Formula  Case  Theory  Remark  Transition-state energy referenced to the vapour-phase reactant [eV]
the reaction BH3* → BH2* + H* on Ru(10-15) precovered with 1.8 acac per nm²  1.69 nm² cell, acac: acetylacetonate  rev-vdW-DF2  this method missed its lab check on clean surfaces' barriers; the barrier may be too high, as the path starts above the reactants' lowest state; any barrier to entering the layer is left out  -2.55